K2NbI2Br4 (C2/m); r²SCAN+rVV10; mean energy of the filled bromine 4p states measured from the valence band edge: -3.08 eV
Rb2NaCmBr6 (Fm-3m); r²SCAN+rVV10; mean energy of the filled bromine 4p states measured from the valence band edge: -1.26 eV
ThTe2I2 (C2/m); r²SCAN+rVV10; mean energy of the filled tellurium 5p states measured from the valence band edge: -1.97 eV; iodine 5p occupation number per atom: 5.2; mean energy of the filled iodine 5p states measured from the valence band edge: -2.40 eV
Cs2UI5Br (Cm); r²SCAN+U; mean energy of the filled iodine 5p states measured from the valence band edge: -1.27 eV; bromine 4p occupation number per atom: 5.4; mean energy of the filled bromine 4p states measured from the valence band edge: -2.05 eV
RbSm2CuSe4 (Cmcm); r²SCAN+rVV10; mean energy of the filled selenium 4p states measured from the valence band edge: -2.65 eV
AlAsTe (Pca21); r²SCAN; mean energy of the filled tellurium 5s states measured from the valence band edge: -11.54 eV; tellurium 5p occupation number per atom: 4.1; mean energy of the filled tellurium 5p states measured from the valence band edge: -3.24 eV
CdAsSe2Cl (C2/m); r²SCAN+rVV10; mean energy of the filled selenium 4p states measured from the valence band edge: -2.65 eV; chlorine 3p occupation number per atom: 5.7; mean energy of the filled chlorine 3p states measured from the valence band edge: -2.63 eV
Ag2MnSiSe4 (I-42m); r²SCAN+rVV10; mean energy of the filled selenium 4p states measured from the valence band edge: -3.07 eV
RbBa2PuI8 (P2/m); r²SCAN+U; mean energy of the filled plutonium 5f states measured from the valence band edge: -0.81 eV; iodine 5p occupation number per atom: 5.6; mean energy of the filled iodine 5p states measured from the valence band edge: -1.10 eV
KTb2CuS4 (Cmcm); r²SCAN; mean energy of the filled sulfur 3p states measured from the valence band edge: -2.93 eV
Ca3LaAs3 (P213); r²SCAN+rVV10; mean energy of the filled arsenic 4p states measured from the valence band edge: -1.60 eV
BaLaCuTe2S (Cmcm); r²SCAN+rVV10; mean energy of the filled sulfur 3p states measured from the valence band edge: -3.06 eV
Ba4US6 (R-3c); r²SCAN+rVV10; mean energy of the filled sulfur 3p states measured from the valence band edge: -2.70 eV
Rb3TaPo2S2 (Fmm2); r²SCAN+rVV10; mean energy of the filled sulfur 3p states measured from the valence band edge: -2.29 eV
KLi2AsS4 (I-42m); r²SCAN; mean energy of the filled sulfur 3p states measured from the valence band edge: -1.61 eV
CsAuThTe3 (Cmcm); r²SCAN+rVV10; mean energy of the filled thorium 5f states measured from the valence band edge: -1.26 eV; tellurium 5s occupation number per atom: 1.7; mean energy of the filled tellurium 5s states measured from the valence band edge: -10.82 eV; tellurium 5p occupation number per atom: 4.6; mean energy of the filled tellurium 5p states measured from the valence band edge: -2.21 eV
PbMn2Br6 (C2/m); r²SCAN+U+rVV10; mean energy of the filled bromine 4p states measured from the valence band edge: -2.09 eV
FeTh8S17 (C2/m); r²SCAN; mean energy of the filled sulfur 3p states measured from the valence band edge: -3.21 eV
Ag3SbI2Cl6 (C2/m); r²SCAN+rVV10; mean energy of the filled iodine 5p states measured from the valence band edge: -1.73 eV; chlorine 3p occupation number per atom: 5.4; mean energy of the filled chlorine 3p states measured from the valence band edge: -3.41 eV
K2NaInBr6 (P21/c); r²SCAN+rVV10; mean energy of the filled bromine 4p states measured from the valence band edge: -0.90 eV
RbGdHgSe3 (Cmcm); r²SCAN+rVV10; mean energy of the filled mercury 5d states measured from the valence band edge: -6.73 eV; selenium 4p occupation number per atom: 4.8; mean energy of the filled selenium 4p states measured from the valence band edge: -1.71 eV
BaPb4S5 (Immm); r²SCAN+rVV10; mean energy of the filled sulfur 3p states measured from the valence band edge: -2.25 eV
TlAgPbAs2S5 (P-1); r²SCAN+rVV10; mean energy of the filled lead 6s states measured from the valence band edge: -6.83 eV; lead 6p occupation number per atom: 1.5; arsenic 4s occupation number per atom: 1.7; mean energy of the filled arsenic 4s states measured from the valence band edge: -10.49 eV; arsenic 4p occupation number per atom: 2.8; sulfur 3p occupation number per atom: 4.6
K2GeTe3 (P-1); r²SCAN+rVV10; mean energy of the filled tellurium 5s states measured from the valence band edge: -10.00 eV; tellurium 5p occupation number per atom: 4.6; mean energy of the filled tellurium 5p states measured from the valence band edge: -1.34 eV